Calculated properties

r²SCAN+rVV10 predicts that Zn_2/W2N(001), tetragonal β-Mo2N prototype, unterminated (most stable configuration found, no reaction with the surface) (remark: this method missed its lab check; the slab's magnetism may be an artefact; the surface is metastable, as it has a lower form) has an E/atom above the bulk metal of -0.19 eV and a per-atom atomization energy of the supported cluster, to free atoms and the bare surface of 1.87 eV. rev-vdW-DF2 predicts that a cluster of 5 Mg atoms on adsorbate-free Si(100) in the p(2×2) buckled-dimer reconstruction (most stable configuration found, no reaction with the surface) (remark: the same calculation in r2SCAN+rVV10 missed its lab check; an atom lies within the surface; a cluster changed between flat and heaped in this method) has an E/atom above the bulk metal of -0.34 eV, a per-atom atomization energy of the supported cluster, to free atoms and the bare surface of 1.72 eV and an E_frag (3 + 2 atoms, fragments adsorbed) of 0.63 eV.